formula & case & functional & remark & result \\
\hline
bare (1$\bar{1}$02)-oriented α-Al$_2$O$_3$ substrate & ordered monolayer of the sulfonic acid C18H38O3S (R-SO3H → RSO3* + H*, R = octadecyl, H* on a surface anion), 1-molecule cell, 4.11 molecules/nm² & rev-vdW-DF2 & this kind of calculation missed its lab check; such changes were mostly too negative & change in work function after coating, taken as the vacuum-level step with band bending neglected -1.16 eV \\
Si(111), with one OH on each top Si atom & ordered monolayer of the aminosilane C14H16F17NSi (O-H* + R-SiMe2(NMe2) → O-SiMe2R* + HNMe2, R = 1H,1H,2H,2H-perfluorodecyl), 1-molecule cell, 2.61 molecules/nm² & r²SCAN+rVV10 on rev-vdW-DF2 geometries & this kind of calculation missed its lab check; such changes were mostly too negative & change in work function after coating, taken as the vacuum-level step with band bending neglected 0.89 eV \\
bare wurtzite ZnO(10$\bar{1}$0) & ordered monolayer of the amine C10H6F17N (R-NH2 → RNH2*, R = 1H,1H,2H,2H-perfluorodecyl), 1-molecule cell, 1.99 molecules/nm² & BEEF-vdW on rev-vdW-DF2 geometries & this kind of calculation missed its lab check; such changes were mostly too negative & change in work function after coating, taken as the vacuum-level step with band bending neglected -1.13 eV \\
clean Cu(110) single-crystal surface & ordered monolayer of the carboxylic acid C5H10O2 (R-COOH → RCOO* + ½ H2, R = butyl), 1-molecule cell, 5.58 molecules/nm² & rev-vdW-DF2 & this kind of calculation missed its lab check; such changes were mostly too negative; a thicker slab binds a little more weakly & work-function modification Δϕ due to the coating -0.19 eV \\